Computed values

* bare Mo(110) surface, surface Mo atom (bonded to 10 Mo, and to C and In of the adsorbate; level with the adsorbate-free surface's top heavy atom) beside the adsorbed product of the step InMe3 → InMe2* + Me*, coverage 0.89 per nm²: r²SCAN ΔSCF on r²SCAN+rVV10 geometries (remark: its lab check passed, but had no case like this; the product may have lower forms) core-level Mo 3d5/2 binding energy (from the Fermi level, calibrated to one measured line) 227.71 eV, core-level Mo 3d5/2 binding-energy shift (relative to the substrate's own line) -0.19 eV, initial-state part of the Mo 3d5/2 shift (relative to the substrate's own line) -0.07 eV, final-state (screening) part of the Mo 3d5/2 shift (relative to the substrate's own line) -0.12 eV